Simulation summary

4H-SiC in P63mc, Cr on Si's site, 4H polytype, charge +1, spin 1/2, on the hexagonal site of Si, about C1 symmetry, nucleus: Si with 4 C at 1.88 to 1.90 Å, 3.1 Å from the atom with the most spin, mean of 2 alike by DD-PBE0 on HSE06 geometries (remark: the isotropic part lacks core polarization) -> Si-29 contact hyperfine constant -29.7 MHz, b(²⁹Si) (A∥ = a + 2b) -2.32 MHz
amorphous InGaZnO4 of low density (5.24 g/cm³), Zn atom (neighbours O at 1.96, 1.96 and 2.08 Å; nearest metal Zn at 2.89 Å; 1.95 Å from the defect) at an O vacancy holding one H (charge 0; as H on metal; the missing O was bonded to 1 Ga and 2 Zn; nearest metals Ga at 1.8 Å, Zn at 1.9 Å, Zn at 2.1 Å, Zn at 2.8 Å and Zn at 3.8 Å) by HSE06 on r2SCAN geometries (remark: not checked against measurements; a learned potential made the glass; it may ionize in a larger cell; the isotropic part lacks core polarization; this form is never the stable one in HSE06) -> a_iso(⁶⁷Zn) 254 MHz, smallest-magnitude principal value of the ⁶⁷Zn hyperfine tensor 245 MHz, principal value of A(⁶⁷Zn) with the second-largest magnitude 247 MHz, principal value of A(⁶⁷Zn) with the largest magnitude 269 MHz
CH3F* dissociation to CH3* + F* on the IrAl(110) surface exposing both Al and Ir by RPBE//rev-vdW-DF2 (remark: not checked against measurements) -> ΔE of reaction with adsorbates at infinite separation -0.94 eV
Hf2Si2O5N2 in the amorphous state, reaction Si-N + NH3 → Si-NH2 + H-N of one molecule with one Si-N bond, at one 1.78 Å bond picked for a low transition state and for a low product, with the attacked Si bonded to 3 O and 1 N, and the leaving N to 3 Si at angles of 116° and 120° to the bond by r2SCAN+rVV10 (remark: a learned potential made the glass; other bonds change too) -> ZPE correction to ΔE_rxn (relative to the separated gas molecule and glass) 0.13 eV
gaseous PtO3, name: platinum trioxide by r2SCAN-D4//ωB97X-D3(BJ) (remark: not checked against measurements; the double hybrid and the other functionals disagree) -> vertical ionisation energy (VIE) 10.98 eV
bare Si(100), with buckled dimers (p(2×2)), reacted SiH4 (split into SiH3 (on Si) and H (on Si)), coverage 0.85 per nm² by r2SCAN on r2SCAN+rVV10 geometries (remark: other products may be lower) -> E_vac(with adsorbate) − E_vac(without adsorbate) -0.17 eV
surface-hydroxylated (0001) α-Al2O3 (areal density of bridging OH = 15.3 nm⁻²), O atom (in C2H6AlO3; bonded to 2 O) of the adsorbed product of the step O-AlMe2* + O3 → O-AlMe(CH2-OOOH)* (earlier: AlMe3 monomer binds at O-H and loses Me as CH4), adsorbed at a surface density of 0.73 × 10¹⁴ per cm² by r2SCAN on r2SCAN+rVV10 geometries (remark: the product may have lower forms) -> initial-state Bader charge of O (no core hole) -0.07 e
hydroxylated α-cristobalite SiO2(101) (single silanols, 4.9 OH/nm²), surface O atom (bonded to Si; accepting an H bond from N, accepting an H bond from O; level with the adsorbate-free surface's top heavy atom) beside reacted Nb(NtBu)(NEt2)3 (turned into C16H41N4Nb (with H2 from the slab, on O)), adsorbed at a surface density of 0.61 × 10¹⁴ per cm² by PBEsol ΔSCF on r2SCAN+rVV10 geometries (remark: its lab check passed, but had no case like this; other products may be lower) -> O 1s core-electron binding energy (CEBE) from the adsorbate-free substrate's vacuum level on a scale anchored to one measured line 535.20 eV, O 1s BE shift from the substrate signal -2.74 eV
second transition state in the aqueous cleavage of the Ge-Ge bond of GeH(GeH3)F-GeH3 (a cluster model of germanium) by F⁻, 3 further explicit waters, etchant at 1 mol/L, associative path; at this point: Ge-O forms and Ge-Ge breaks by ωB97M-V/SMD//B3LYP-D4 -> WBI of the Ge–Ge bond to the leaving group 0.18, intrinsic atomic orbital partial charge on the central germanium atom 1.05 e, IAO charge on the leaving Ge -0.35 e, WBI of the forming Ge–O bond 0.08
cubic yttrium sesquioxide, Na_Y, at the 8a Wyckoff position with 6 O nearest neighbours, average distance 2.28 Å by DFT (r2SCAN) (remark: this charge state isn't settled) -> distance between Na and its nearest neighbor O in the +1 charge state 2.25 Å, Na dopant offset from the lattice site at q = +1 0.39 Å, distance between Na and its nearest neighbor O in the -1 charge state 2.37 Å, Na dopant offset from the lattice site at q = -1 0.11 Å
the gas-phase dissociative ionization e⁻ + furan → C4H3O⁺ (SMILES [c]1ccoc1) + H + 2 e⁻ by CCSD(T)//ωB97X-D3(BJ) -> thermochemical reaction threshold ΔE(0 K) 14.12 eV
silicon nitride wet-etch step in which H2O cleaves the Si-N bond of the model cluster Si(NH2)(OH)2-N(SiH3)2 in aqueous solution, associative reaction in pure water with 3 more waters included explicitly by ωB97M-V/C-PCM//B3LYP-D4 (remark: this method missed its lab check; ωB97M-V's Si-N barriers are far below those from measured etch rates) -> overall free-energy barrier ΔG‡ (25 °C, largest climb from the reactants or any earlier minimum) 76.0 kJ mol⁻¹, log10 of the Eyring rate constant per bond (s⁻¹) in pure water at 25 °C -0.5
4H-CaHfO3, relaxed to zero stress by HSE06 on r2SCAN+rVV10 geometries (remark: not checked against measurements; the 4H hexagonal cell's phonons weren't tested) -> energy above the perovskite phase 500.2 meV per formula unit
CH2CHC(O)CHCCC* → CH2CC(O)CHCCC* + H* on Ir(211) by harmonic transition-state theory on rev-vdW-DF2 (remark: this method missed its lab check on barriers; the barrier may be far too high, as the path may not begin at the reactant's lowest pose) -> log10 of the forward rate constant in s⁻¹ at 200 °C 6.6, log10 of the forward rate constant in s⁻¹ at 300 °C 7.9, log10 of the forward rate constant in s⁻¹ at 400 °C 8.8, log10 kb (s⁻¹ per site, unit coverages) at 300 °C 6.8
rutile tin(IV) oxide, Vac_Sn, charge -3, spin 1/2, about C1 symmetry, nucleus: Sn with 6 O at 2.04 to 2.08 Å, 3.97 Å from the atom with the most spin by PBEsol on HSE06 geometries -> Voronoi spin population of the atom -0.001 electrons
gaseous PH(NCO), name: hydrido(isocyanato)phosphorus by ωB97M-V//ωB97X-D3(BJ) (remark: not checked against measurements) -> EA_adiab 1.55 eV
the reaction SiHBr* → SiH* + Br* on Si-terminated Mo3Si(110) by r2SCAN+rVV10//rev-vdW-DF2 (remark: the same calculation in rev-vdW-DF2 missed its lab check) -> activation barrier relative to the adsorbed reactant 0.35 eV
Au3Cd5 in I4/mcm, r2SCAN structure by r2SCAN + spin-orbit coupling -> ρ₀λ product along a (constant mean free path approximation) 24.7 ×10⁻¹⁶ Ω m², ρ₀λ product along c (constant mean free path approximation) 21.5 ×10⁻¹⁶ Ω m², ρλ product (constant mean free path, from the direction-averaged conductivity) 23.5 ×10⁻¹⁶ Ω m²
amorphous Ga-Zn mixed oxide with a molar Ga-to-Zn ratio of 1:2, Ga atom (bonded to 4 O; 3.91 Å from the defect) at an O vacancy (charge 0; the missing O was bonded to 4 Zn; nearest metals Zn at 1.5 Å, Zn at 1.5 Å, Zn at 1.8 Å, Ga at 2.9 Å and Zn at 3.0 Å) by HSE06 on r2SCAN geometries (remark: such values missed their lab check; a learned potential made the glass; the sign means little, as η is near 1) -> gallium-71 quadrupolar coupling C_Q 9.8 MHz
Pca2₁ HfO2, (101)-oriented layer strained biaxially by 0%, whole-crystal polarization flip by way of the tetragonal polymorph by DFT (LDA) (remark: not checked against measurements) -> energy barrier to polarisation reversal, ΔEb 80.8 meV per formula unit, Ps along c (ΔP/2) 56.8 μC/cm²
free-standing (101) slab of tetragonal (P42/nmc) ZrO2 with 2 cation layers, indexing cell: 3.6 × 3.6 × 5.2 Å, in-plane lattice: relaxed, reference area: as cut, surfaces: bare by r2SCAN on r2SCAN+rVV10 geometries (remark: not checked against measurements; the film left that phase as it relaxed, and what it became depends on the search) -> slab energy in excess of the bulk crystal divided by the total area of both surfaces 0.867 J/m2, energy difference E − Em (m: bulk monoclinic P21/c phase) 694.7 meV per cation, magnitude of the vacuum-level step across the film 0.00 eV
CH3C(CH2)(CH3)NH2_ads on nickel (111) by optB88-vdW//rev-vdW-DF2 (remark: the same calculation in rev-vdW-DF2 missed its lab check) -> formation energy E_f with respect to gaseous CH4, NH3 and H2 2.05 eV
gas-phase ion-pair formation e⁻ + InEt(hmds) → InEt⁺ + hmds⁻ + e⁻, hmds: bis(trimethylsilyl)amido by B2GP-PLYP-D3(BJ)//ωB97X-D3(BJ) (remark: not checked against measurements) -> thermochemical reaction threshold ΔE(0 K) 6.48 eV
TiF adsorbed on Si/Ti-terminated Ti5Si3(0001) by rev-vdW-DF2 -> net QTAIM charge on the adsorbate 0.34 e, ΔΦ (after minus before adsorption) at one adsorbate per 1.44 nm² -0.19 eV, wavenumber of the stiffest harmonic adsorbate mode 430 1/cm